Compound; Space group; System; Method; Remark; Result
BaRh3Ge2; No. 191; (20-21) slab; r2SCAN; -; surface energy γ 1.2 J/m^2
Dy3Ga2Sn3; P-62m; -; r2SCAN; -; atomic volume 24 Å³ per atom
PbGa2Te4; No. 97; -; r2SCAN+rVV10; -; "modulus of rigidity 16 GPa; elastic modulus (E) 41 GPa"
Sc2Ti3O9; No. 63; -; r2SCAN; -; B_0 178 GPa
Ti3W2ReSi12; No. 181; -; r2SCAN; -; atomic volume 13 Å³ per atom
Sm2Gd2Cu2TiO10; No. 14; -; r2SCAN+U; 4f levels left out; calculated band gap 1.6 eV
InBS2; No. 140; -; HSE06+D3; -; formation enthalpy -0.5 eV per atom
NbRhGe; No. 189; (10-11) slab; r2SCAN+rVV10; -; surface energy γ 2.4 J/m^2
NOF3 (trifluoroamine oxide); No. 160; -; r2SCAN+rVV10; -; "ρ_calc 2.09 g cm⁻³; E_hull (compound itself excluded from the hull) 13 meV/atom; cohesion energy 2.65 eV per atom"
CrFeAl4; No. 123; -; r2SCAN; -; "maximum atomic magnetic moment μ_max 2.07 Bohr magnetons; μ_0M 0.00 T; absolute DOS spin polarization at E_F 0.00 %; energy advantage of parallel spin alignment over the best alternative arrangement -10 meV per magnetic atom"
Li5RhN4; No. 83; spin-orbit: if heavy; anisotropic Eliashberg theory in r2SCAN; -; anisotropic Migdal–Eliashberg critical temperature T_c (r²SCAN, SOC-corrected where applicable) 3.5 K
YAcO3; Pnma; -; r2SCAN; -; magnetization M 0.0 Bohr magnetons per atom
LiBaO; No. 129; -; r2SCAN, for the best-conducting or the mean polarisation; -; ħω_p of the lowest plasmon (most conductive polarisation or polarisation average) 1.85 eV
Er3Ni2Sb3O14; No. 5; -; r2SCAN+U; -; atomic volume 12 Å³ per atom
AgAuHg; No. 40; -; r2SCAN+rVV10; -; "a-axis plasma frequency 8.95 eV; b-axis plasma frequency 7.86 eV; plasma frequency for light polarized along c 7.36 eV; largest plasma energy ħω_p along any direction 8.95 eV"
Sr4Ge3O10; I4/mmm; -; DD-RSH-CAM with spin-orbit coupling; -; calculated band gap 4.2 eV
Ga3Bi; Pbcm; -; r2SCAN+rVV10; -; "ρ_calc 7.56 g cm⁻³; E_hull (compound itself excluded from the hull) 12 meV/atom; cohesion energy 2.90 eV per atom; DOS(E_F) 0.12 per eV per atom"
Li2MgNb4O8; No. 10; -; DD-r2SCANH with spin-orbit coupling; -; calculated band gap 2.4 eV
NbSiSb; No. 129; -; r2SCAN, from the optical spectrum; -; intraband plasma energy ħω_p 2.39 eV
BaBiCuTe3; No. 62; -; HSE06; -; calculated band gap 1.2 eV
Hg2Cd2GeS6; Cc; -; r2SCAN+rVV10; -; "modulus of rigidity 19 GPa; elastic modulus (E) 50 GPa"
Pb3MgS4; Pm-3m; -; r2SCAN+rVV10; -; "modulus of rigidity 36 GPa; elastic modulus (E) 90 GPa"
Ni(BrO3)2 (nickel(II) bromate); No. 14; -; r2SCAN+U; -; calculated band gap 3.8 eV
Ca2CuZn2P3; No. 194; -; r2SCAN; -; magnetization M 0.0 Bohr magnetons per atom
Sc2MgNi; No. 216; -; r2SCAN; -; calculated band gap 0.2 eV
Cu2In9O2N6; No. 119; (109) slab; r2SCAN; -; surface energy γ 0.9 J/m^2
ErHg; Pm-3m; -; r2SCAN; -; "modulus of rigidity 32 GPa; elastic modulus (E) 84 GPa"
Al4Si; No. 87; -; phonons alone in r2SCAN, at 300 K; -; "electron MFP at 300 K (r²SCAN, incl. SOC correction if any) 11.5 nm; resistivity due to electron-phonon scattering at 300 K 5.06 μΩ cm"
(S2)(AsCl3); P-1; -; HSE06; -; calculated direct gap E_g^dir 1.37 eV
SiTe2 (silicon ditelluride); No. 122; -; G0W0 from r2SCAN (with r2SCAN's spin-orbit coupling added); -; "calculated G0W0+SOC direct band gap 2.47 eV; calculated G0W0+SOC direct–fundamental gap difference 0.50 eV"
Ca8Cr3RhV4O24; P-1; -; r2SCAN+U; -; calculated band gap 0.0 eV
Mg2Ti2WN5; No. 194; -; r2SCAN; -; B_0 256 GPa